{"compound": "gaseous BiS", "system": "name: bismuth monosulfide", "method": "ωB97X-D3(BJ)", "Bi–S separation [Å]": 2.262}